First-principles data

| Crystal | Space group | Method | Shear modulus (VRH average) [GPa] | E_Hill [GPa] | Second-order elastic constant C11 [GPa] | Second-order elastic constant C12 [GPa] | Second-order elastic constant C44 [GPa] |
|---|---|---|---|---|---|---|---|
| vacancy-ordered double perovskite Cs2TeCl6 | Fm-3m | r2SCAN meta-GGA | 6.86 | 17.36 | 19.41 | 8.78 | 8.14 |